DFT results

According to r²SCAN+rVV10 shifted to the HSE06 gap, AgAlSiSe₄ (I4̄) has a refractive index at long wavelengths of 2.52, an electronic permittivity of 6.34, a refractive index at 589 nm of 2.68, a birefringence at long wavelengths of 0.043, a birefringence at 589 nm of 0.051 and a Abbe number of 12. At the r2SCAN level, BaZr(PO4)2 (P-3) shows a theoretical band gap of 5.1 eV. According to r2SCAN, BeO (I4/m) has a nearest neighbours (Be–O) of 1.58 Å. According to HSE06, In2PoS4 (I4/m) has a theoretical least direct gap of 2.58 eV, a theoretical band gap with spin-orbit coupling of 2.58 eV and a theoretical least direct gap with spin-orbit coupling of 2.89 eV. At the r2SCAN level, Ti₃Mn₄P₄ (Immm) shows an elastic constant (C44) of 97.8 GPa, an elastic constant (C55) of 97.1 GPa and an elastic constant (C66) of 105 GPa. At the r2SCAN level, Mg₂Rh₃Si (Cmmm) shows an elastic constant (C44) of 88.1 GPa, an elastic constant (C55) of 83.7 GPa and an elastic constant (C66) of 100 GPa. At the r2SCAN level, ZrRhCu (Imm2) shows an absorption of a small sphere in water (400 to 700 nm) of 9.4 μm²/μm³ and an absorption of a small sphere in water (700 to 1350 nm) of 5.9 μm²/μm³. According to r2SCAN, Hf2TaMn9 (R-3m) has a magnetic moment of 0.0 μB per atom. According to r²SCAN+rVV10, Rb3PrTb2Se6 (C2/m) has an electron mass (along b) of 0.47 m_e, an electron mass (along a) of 0.47 m_e and an electron mass (normal to the ab plane) of 0.70 m_e. According to r2SCAN, Y₄Pd₂In₅ (P2/m) has a mean Bader charge (Y) of 1.60 e, a mean Bader charge (Pd) of -1.44 e and a mean Bader charge (In) of -0.71 e. According to r2SCAN, IrZn₆ (Fm3̄m) has a unscreened plasma energy of free electrons of 4.44 eV, a lowest plasmon of 13.74 eV, a sunlight absorbed by an opaque piece of 42 %, a daylight through a 10 nm film of 36 % and a mean interband ε2 from 800 to 2500 nm of 46. According to r²SCAN+rVV10, PdGeTe3 (C2/m) has an elastic constant (C11) of 32.4 GPa, an elastic constant (C12) of 12.6 GPa, an elastic constant (C13) of 13.1 GPa, an elastic constant (C22) of 102 GPa, an elastic constant (C23) of 18.7 GPa and an elastic constant (C33) of 28.3 GPa. According to r2SCAN, the Mössbauer signal from 119Sn nuclei in La₃Co₂Sn₇ (Cmmm) has a mean isomer shift against CaSnO3 or SnO2 of 2.05 mm/s. At the r2SCAN level, Sr₂PdCu₆Si (R3̄m) shows a field gradient Vzz (Si) of 3.10 ×10²¹ V/m² and a field gradient's asymmetry (Si) of 0.00. According to r²SCAN+U, CaLaCrVO₆ (Pc) has an electron density of states mass of 9.2 m_e, an effective density of conduction states at 300 K of 7.1e+20 per cm³, a distance to the next conduction band of its spin of 0.00 eV, a hole mass of 18 m_e, a hole density of states mass of 13 m_e and an effective density of valence states at 300 K of 1.1e+21 per cm³. According to r2SCAN, the Mössbauer signal from 99Ru nuclei in La₂RuIrGe₄ (Amm2) has an isomer shift against Ru metal (Ru) of -0.26 mm/s, a quadrupole coupling (Ru) of -0.06 mm/s, a field gradient Vzz (Ru) of -0.83 ×10²¹ V/m² and a field gradient's asymmetry (Ru) of 0.40. According to r2SCAN, La2Pd9Sn4 (P-3m1) has a unscreened plasma energy of free electrons of 4.17 eV, a least unscreened plasma energy over polarisations of 2.55 eV, a lowest plasmon of 12.01 eV, a plasmonic quality −ε1/ε2 at 633 nm of 0.75, a sunlight absorbed by an opaque piece of 37 % and a daylight through a 10 nm film of 46 %. According to r²SCAN+rVV10, Mn2CrTiTe6 (R3) has a mean Bader charge (Mn) of 0.95 e, a mean Bader charge (Cr) of 0.98 e, a mean Bader charge (Ti) of 1.45 e and a mean Bader charge (Te) of -0.72 e. According to r²SCAN+rVV10 shifted to the HSE06 gap, CsNpTe₂ (R3̄m) has a theoretical onset above band gap of 0.41 eV, an onset of direct absorption at 10 per μm of 2.05 eV and an efficiency of an ideal solar cell 0.5 μm thick by direct absorption of 20.4 %. According to r²SCAN+rVV10, SrCa₂LaTe₄ (P2/m) has a daylight through a 10 nm film of 89 %, a width of hyperbolic range of 0.00 eV and a mean interband ε2 from 800 to 2500 nm of 1.0. According to r²SCAN+U, NiTaO(PO₄)₂ (Pnma) has an electron mass (along b) of 6.8 m_e. According to r²SCAN+rVV10, TlCeTeS (R3m) has a hole mass (in the ab plane) of 37 m_e. At the r2SCAN level, Pt₉In₂Al (P4/mmm) shows a nearest neighbours (Pt–Al) of 2.73 Å, a nearest neighbours (Pt–Pt) of 2.73 Å and a nearest neighbours (Pt–In) of 2.81 Å. According to r2SCAN, Ir6CuGa5 (Cmmm) has an interband ε2 (0.5 eV) of 29, an interband ε2 (0.75 eV) of 20, an interband ε2 (1 eV) of 19, an interband ε2 (1.25 eV) of 20, an interband ε2 (1.5 eV) of 18 and an interband ε2 (2 eV) of 17. At the r2SCAN level, KAsSeO₆ (P312) shows a volume of 14 Å³ per atom. According to r2SCAN, Ir₂CuGa₂ (P4/mbm) has an electrons per atom (filled shells, Ga 4p) of 2.2 and a band centre from the Fermi level (filled shells, Ga 4p) of -4.30 eV. According to r2SCAN, SrPd₄In (F4̄3m) has an interband ε2 (0.5 eV) of 18, an interband ε2 (0.75 eV) of 34, an interband ε2 (1 eV) of 57, an interband ε2 (1.25 eV) of 41, an interband ε2 (1.5 eV) of 30 and an interband ε2 (2 eV) of 21. According to r²SCAN+rVV10, MnN₂S₂ (P1̄) has a hole mass (at 6° from b) of 0.30 m_e and a hole mass (at 6° from a) of 0.60 m_e. At the r2SCAN level, CuPdScO4 (Imma) shows a bulk modulus of 162 GPa. According to r2SCAN, Ba₃Ag₄Sn₂ (C2/m) has a mean Bader charge (Ba) of 1.30 e, a mean Bader charge (Ag) of -0.58 e and a mean Bader charge (Sn) of -0.79 e. According to r2SCAN, ordered Sr₀.₅Ca₀.₅NiAs (P3̄m1) has an interband ε2 (3 eV) of 5.2 and an interband ε2 (5 eV) of 5.4. According to r²SCAN+U, Cs2Fe2O(PO4)2 (P-1) has a magnetic moment of 0.0 μB per atom.